{"formula": "BaRh2In5 intermetallic", "case": "(010)-oriented film, film thickness ~8 Å, plane indexed on the ordered lattice, Ga replacing the outermost In atoms", "xc": "DFT (r2SCAN)", "E_vac − EF [eV]": 3.88}
{"formula": "NiAu2In intermetallic", "case": "(100)-oriented film, ~8 Å slab cut parallel to {110} of the tetragonal parent structure, with Al occupying the outermost In sites", "xc": "DFT (PBEsol)", "E_vac − EF [eV]": 4.86}
{"formula": "scandium platinum copper germanide (Sc3Pt3CuGe2)", "sg": "#189", "case": "(10-10) surface plane, film thickness 22.7 Å", "xc": "hybrid DFT (HSE06)", "E_vac − EF [eV]": 3.93}
{"formula": "RhBi4 intermetallic", "sg": "#125", "case": "(110) surface plane, film thickness 6.6 Å", "xc": "hybrid DFT (HSE06)", "E_vac − EF [eV]": 4.05}